Simulation summary

We ran r²SCAN on tetragonal CrMn₂Zn (P4/mmm) and found that its E_form is -0.1 eV per atom. When rhombohedral Tl₂AgCo₃F₁₂ (R3̄m) is calculated with r2SCAN+U, the energy above hull (E_hull) is 61 meV/atom, the D_calc is 5.76 g/cc and the formation energy per atom including spin-orbit coupling is -2.025 eV per atom. When trigonal CsSrNpBr₆ (P3̄1c) is calculated with r2SCAN+U, the on-site magnetic moment m_Np is 3.78 μ_B. We ran r2SCAN+rVV10 on orthorhombic La₄SbTeS₂ (Imma) and found that its nearest-neighbour La–S distance is 2.95 Å, its nearest-neighbour La–Sb distance is 3.20 Å and its nearest-neighbour La–Te distance is 3.24 Å. We ran r²SCAN on tetragonal ordered SrIn₀.₅Al₀.₅ (P4/mmm) and found that its asymmetry parameter η of the Al EFG tensor is 0.00, its absolute value of the nuclear quadrupole coupling constant of aluminum is 0.731 MHz and its highest-frequency Al NQR line is 0.219 MHz. We ran HSE06 on rhombohedral CH₃O₄PZn (R3̄) and found that its computed direct band gap is 6.88 eV and its computed Eg (with SOC) is 6.80 eV. When hexagonal La₂Pt₁₂Ga₇ (P6̄) is calculated with r²SCAN, the E_form is -0.8 eV per atom. We ran r²SCAN on Zr6RhGe2 (P-62m) (remark: metallic, and in good metals electrons carry most of the heat) and found that its B/G ratio is 2.61, its longitudinal wave velocity is 5.08 km/s, its sound velocity vT (shear mode) is 2.56 km/s, its Debye-averaged speed of sound is 2.87 km/s, its Debye temp. is 314 K and its minimum lattice thermal conductivity is 0.77 W m-1 K-1. We ran r²SCAN on monoclinic SrLa₅N₆ (C2/m) and found that its imaginary part of the interband dielectric function at 0.5 eV is 5.8, its imaginary part of the interband dielectric function at 0.75 eV is 1.8, its imaginary part of the interband dielectric function at 1 eV is 0.72, its imaginary part of the interband dielectric function at 1.25 eV is 1.8, its imaginary part of the interband dielectric function at 1.5 eV is 3.5 and its imaginary part of the interband dielectric function at 2 eV is 3.7. When rhombohedral MnIr₂Al₄ (R3̄m) is calculated with r²SCAN, the E_form is -0.8 eV per atom. When Cs2CdI2Cl2 (I4/mmm) is calculated with r2SCAN+rVV10 shifted to the HSE06 gap, the optical absorption edge at 1 μm⁻¹ (direct transitions only) is 3.68 eV, the computed absorption edge offset above Eg is 0.27 eV, the optical absorption edge at 10 μm⁻¹ (direct transitions only) is 4.53 eV, the direct absorption coefficient at 589 nm is 0.00 per μm and the theoretical maximum power conversion efficiency of a 0.5 μm thick solar cell from direct absorption is 0.9 %. When hexagonal ScZnIn (P6₃mc) is calculated with r²SCAN, the density of states at the Fermi level is 0.18 per eV per atom.